First-principles data

We ran DD-PBE0 on HSE06 geometries on the vacancy–vacancy complex (V_O–V_O) in wurtzite ZnO (charge +1, spin 1/2, about C1 symmetry, nucleus: Zn with 3 O at 1.93 Å, 3.3 Å from the atom with the most spin) (remark: this charge is never the stable one) and found that its CQ(⁶⁷Zn) is 45.0 MHz and its atomic spin population (Voronoi partitioning) is 0.159 electrons.